{"formula": "bare Mo(110) versus amorphous Si3N4 with 4.3 NH2 and 4.3 NH per nm²", "case": "initial uptake of Mo(CO)6 after the inhibitor 1,3-dimethylimidazol-2-ylidene (100 Pa; a layer with a one-molecule gap in each cell wherever it stays), precursor at 10 Pa", "xc": "transition-state theory on rev-vdW-DF2//r2SCAN+rVV10 (no better than guessing on published processes)", "remark": "this method missed its lab check on sticking probabilities; first steps on ideal surfaces, not a film's selectivity; one patch of a glass that a learned potential made; the slab has a lower form; this approach missed its lab check on selectivity; uptake on Mo(110) is rough", "log10 of the ratio of the uptake rate on Mo(110) to that on Si₃N₄ at 150 °C": 13.2, "log10 of the ratio of the uptake rate on Mo(110) to that on Si₃N₄ at 250 °C": 11.5, "log10 of the ratio of the uptake rate on Mo(110) to that on Si₃N₄ at 350 °C": 10.3}